DFT results

NiPt3Ga in Cmcm was studied in r2SCAN, where its plasma frequency equals 4.88 eV, its rms Fermi velocity equals 4.70 ×10⁵ m/s, its resistivity times mean free path equals 12.3 ×10⁻¹⁶ Ω m², its lowest plasma frequency equals 4.27 eV, its highest plasma frequency equals 5.26 eV and its resistivity times mean free path along best axis equals 10.4 ×10⁻¹⁶ Ω m².
GaTi5S8 in Cm was studied in r2SCAN, where its resistivity times mean free path along worst axis equals 134 ×10⁻¹⁶ Ω m².
monoclinic V$_{3}$TlS$_{5}$ in No. 12 was studied in r2SCAN, where its mean Bader charge (Tl) equals 0.67 e, its mean Bader charge (V) equals 1.51 e and its mean Bader charge (S) equals -1.04 e.
Within r2SCAN, hexagonal In$_{3}$Pt$_{2}$PdY$_{3}$ in No. 189 is found to have a states at the Fermi level of 0.71 per eV per atom.
monoclinic InYRb$_{2}$Cl$_{6}$ in No. 14 was studied in r2SCAN+rVV10 shifted to the HSE06 gap, where its refractive index at long wavelengths equals 1.76, its electronic permittivity equals 3.10, its refractive index at 589 nm equals 1.80, its birefringence at long wavelengths equals 0.012, its birefringence at 589 nm equals 0.012 and its Abbe number equals 23.
Within HSE06, monoclinic MnMg$_{2}$Ba$_{2}$F$_{10}$ in No. 12 is found to have a theoretical band gap of 5.8 eV.
cubic Pd$_{2}$Ni$_{6}$N in No. 225 was studied in r2SCAN, where its nearest neighbours (Ni–N) equals 1.90 Å and its nearest neighbours (Ni–Pd) equals 2.60 Å.
Within r2SCAN, α-Na$_{2}$S$_{2}$ in No. 189 is found to have an electrons per atom (filled shells, S 3p) of 4.8 and a band centre from the valence band top (filled shells, S 3p) of -2.67 eV.
rhombohedral ZnAuPtY in No. 160 was studied in r2SCAN, where its absorption of a small sphere in water (400 to 700 nm) equals 24 μm²/μm³ and its absorption of a small sphere in water (700 to 1350 nm) equals 4.7 μm²/μm³.
hexagonal TiNi$_{2}$Ge in No. 194 was studied in r2SCAN, where its mean Bader basin volume (Ni) equals 13.2 Å³, its mean Bader basin volume (Ti) equals 9.9 Å³ and its mean Bader basin volume (Ge) equals 15.4 Å³.
Within r2SCAN, orthorhombic NiZrSi in No. 62 is found to have a mean Bader charge (Zr) of 1.55 e, a mean Bader charge (Ni) of -0.64 e and a mean Bader charge (Si) of -0.91 e.
monoclinic MgN$_{2}$Cl$_{2}$ in No. 12 was studied in r2SCAN+rVV10, where its hole density of states mass equals 8.3 m_e, its effective density of valence states at 300 K equals 6e+20 per cm³ and its distance to the next valence band equals 0.00 eV.
monoclinic Bi$_{2}$Mg$_{5}$ in No. 15 was studied in r2SCAN+rVV10, where its wavelength (dip in reflectance) equals 550 nm and its reflectance (dip in reflectance) equals 63 %.
YSc2Mg9 in R-3m was studied in r2SCAN, where its volume equals 24 Å³/atom.
Within r2SCAN, orthorhombic Al$_{6}$Au$_{2}$Pt in No. 71 is found to have a wavelength (dip in reflectance) of 460 nm and a reflectance (dip in reflectance) of 13 %.
monoclinic NpCe$_{2}$N$_{2}$Se$_{2}$ in No. 12 was studied in r2SCAN, where its formation energy equals -2.0 eV/atom.